First-principles data

According to N12, Cd2HfO6Ti [No. 146] (uniaxial strain ε = -1.5% along [0001]) has a volume of 12.2 Å³ per atom.